Computed values

harmonic transition-state theory on rev-vdW-DF2 gives the reaction dmbd* → CH3C(CH)C(CH2)CH3* + H* on Ru(10-15) (dmbd: 2,3-dimethylbutadiene) (remark: this method missed its lab check on barriers) a base-10 logarithm of the forward reaction rate constant in s⁻¹ at 200 °C of 5.5, a base-10 logarithm of the forward reaction rate constant in s⁻¹ at 300 °C of 6.8, a base-10 logarithm of the forward reaction rate constant in s⁻¹ at 400 °C of 7.8, a base-10 logarithm of the per-site reverse rate constant in s⁻¹ at 300 °C and unit coverages of 6.4 and a log10 of the reactive sticking coefficient at 300 °C of 0.0.
harmonic transition-state theory on optB88-vdW//rev-vdW-DF2 predicts that the reaction MoCp(CO)2(NO)* + O* → Mo(cyclo[CCHCHCHCH])(CO)2(NO)* + OH* on Mo(111) (remark: the same calculation in rev-vdW-DF2 missed its lab check on barriers; further bonds break past the saddle) has a base-10 logarithm of the per-site forward rate constant in s⁻¹ at 200 °C and unit coverages of 1.1, a base-10 logarithm of the per-site forward rate constant in s⁻¹ at 300 °C and unit coverages of 3.1, a base-10 logarithm of the per-site forward rate constant in s⁻¹ at 400 °C and unit coverages of 4.6 and a base-10 logarithm of the per-site reverse rate constant in s⁻¹ at 300 °C and unit coverages of 12.3.
harmonic transition-state theory on optB88-vdW//rev-vdW-DF2 gives the reaction of Rh(acac)3* with O* on Rh(211) to give Rh(CH3C(O)CHC(CH2)O)(acac)2* and OH* (acac: acetylacetonate) (remark: the same calculation in rev-vdW-DF2 missed its lab check on barriers) a base-10 logarithm of the per-site forward rate constant in s⁻¹ at 200 °C and unit coverages of 0.2, a base-10 logarithm of the per-site forward rate constant in s⁻¹ at 300 °C and unit coverages of 2.2, a base-10 logarithm of the per-site forward rate constant in s⁻¹ at 400 °C and unit coverages of 3.6 and a base-10 logarithm of the per-site reverse rate constant in s⁻¹ at 300 °C and unit coverages of -13.4.
harmonic transition-state theory on optB88-vdW//rev-vdW-DF2 predicts that W(CH3)3(CH)* → W(CH3)2(CH)* + CH3* on W(110) (remark: the same calculation in rev-vdW-DF2 missed its lab check on barriers) has a base-10 logarithm of the forward reaction rate constant in s⁻¹ at 200 °C of 11.1, a base-10 logarithm of the forward reaction rate constant in s⁻¹ at 300 °C of 11.4, a base-10 logarithm of the forward reaction rate constant in s⁻¹ at 400 °C of 11.7 and a base-10 logarithm of the per-site reverse rate constant in s⁻¹ at 300 °C and unit coverages of 4.4.
harmonic transition-state theory on optB88-vdW//rev-vdW-DF2 predicts that SiH3Br(a) → SiH2Br(a) + H(a) on the Si-terminated (112) face of the tetragonal polymorph of MoSi2 (remark: the same calculation in rev-vdW-DF2 missed its lab check on barriers) has a base-10 logarithm of the forward reaction rate constant in s⁻¹ at 200 °C of 6.4, a base-10 logarithm of the forward reaction rate constant in s⁻¹ at 300 °C of 7.3, a base-10 logarithm of the forward reaction rate constant in s⁻¹ at 400 °C of 7.9, a base-10 logarithm of the per-site reverse rate constant in s⁻¹ at 300 °C and unit coverages of -1.6 and a log10 of the reactive sticking coefficient at 300 °C of -4.4.
harmonic transition-state theory on rev-vdW-DF2 predicts that the reaction Al(acac)I* → Al(acac)* + I* on Al-terminated θ-CuAl2(001) (acac: acetylacetonate) (remark: this method missed its lab check on barriers; the surface itself rearranges) has a base-10 logarithm of the forward reaction rate constant in s⁻¹ at 200 °C of 6.6, a base-10 logarithm of the forward reaction rate constant in s⁻¹ at 300 °C of 7.7, a base-10 logarithm of the forward reaction rate constant in s⁻¹ at 400 °C of 8.5 and a base-10 logarithm of the per-site reverse rate constant in s⁻¹ at 300 °C and unit coverages of 12.3.
harmonic transition-state theory on optB88-vdW//rev-vdW-DF2 gives the reaction HCOOH* → HCOO* + H* on Ir(111) (remark: the same calculation in rev-vdW-DF2 missed its lab check on barriers) a base-10 logarithm of the forward reaction rate constant in s⁻¹ at 200 °C of 10.2, a base-10 logarithm of the forward reaction rate constant in s⁻¹ at 300 °C of 10.7, a base-10 logarithm of the forward reaction rate constant in s⁻¹ at 400 °C of 11.0, a base-10 logarithm of the per-site reverse rate constant in s⁻¹ at 300 °C and unit coverages of 5.2 and a log10 of the reactive sticking coefficient at 300 °C of -0.2.
harmonic transition-state theory on rev-vdW-DF2 gives the reaction Mo(NH3)Cl4* → Mo(NH2)Cl4* + H* on Mo/N-terminated β-Mo2N(001) (remark: this method missed its lab check on barriers) a base-10 logarithm of the forward reaction rate constant in s⁻¹ at 200 °C of 0.4, a base-10 logarithm of the forward reaction rate constant in s⁻¹ at 300 °C of 2.4, a base-10 logarithm of the forward reaction rate constant in s⁻¹ at 400 °C of 3.9 and a base-10 logarithm of the per-site reverse rate constant in s⁻¹ at 300 °C and unit coverages of 0.1.
harmonic transition-state theory on r²SCAN+rVV10//rev-vdW-DF2 gives the decomposition of adsorbed BHN(C(CH3)(NCH3))(CH3) to adsorbed BN(C(CH3)(NCH3))(CH3) and adsorbed H over Ni(111) (remark: the same calculation in rev-vdW-DF2 missed its lab check on barriers) a base-10 logarithm of the forward reaction rate constant in s⁻¹ at 200 °C of 12.6, a base-10 logarithm of the forward reaction rate constant in s⁻¹ at 300 °C of 12.8, a base-10 logarithm of the forward reaction rate constant in s⁻¹ at 400 °C of 12.9 and a base-10 logarithm of the per-site reverse rate constant in s⁻¹ at 300 °C and unit coverages of 9.3.
harmonic transition-state theory on rev-vdW-DF2 predicts that NCH2CHN(ads) → NCHCHN(ads) + H(ads) on NiAl(110) with mixed Al/Ni termination (remark: this method missed its lab check on barriers) has a base-10 logarithm of the forward reaction rate constant in s⁻¹ at 200 °C of 4.7, a base-10 logarithm of the forward reaction rate constant in s⁻¹ at 300 °C of 6.2, a base-10 logarithm of the forward reaction rate constant in s⁻¹ at 400 °C of 7.3 and a base-10 logarithm of the per-site reverse rate constant in s⁻¹ at 300 °C and unit coverages of 3.9.
harmonic transition-state theory on optB88-vdW//rev-vdW-DF2 gives Al(CH3)Cl2* → Al(CH3)Cl* + Cl* on Cu(111) (remark: the same calculation in rev-vdW-DF2 missed its lab check on barriers) a base-10 logarithm of the forward reaction rate constant in s⁻¹ at 200 °C of 9.8, a base-10 logarithm of the forward reaction rate constant in s⁻¹ at 300 °C of 10.4, a base-10 logarithm of the forward reaction rate constant in s⁻¹ at 400 °C of 10.8, a base-10 logarithm of the per-site reverse rate constant in s⁻¹ at 300 °C and unit coverages of 12.1 and a log10 of the reactive sticking coefficient at 300 °C of 0.0.
harmonic transition-state theory on RPBE//rev-vdW-DF2 predicts that the conversion of adsorbed Al(CH3)3F and adsorbed TaF4 into adsorbed Al(CH3)2F and adsorbed Ta(CH3)F4 on Al-terminated Al3Ta(110) (remark: the saddle is only one stage's, and another may be higher; DFT didn't follow the whole path) has a base-10 logarithm of the per-site forward rate constant in s⁻¹ at 200 °C and unit coverages of 4.3, a base-10 logarithm of the per-site forward rate constant in s⁻¹ at 300 °C and unit coverages of 5.6, a base-10 logarithm of the per-site forward rate constant in s⁻¹ at 400 °C and unit coverages of 6.5 and a base-10 logarithm of the per-site reverse rate constant in s⁻¹ at 300 °C and unit coverages of 8.0.